According to PBEsol, Ba$_2$AgCuP$_2$ (space group P-6m2) has a volume of 23.9 Å³/atom.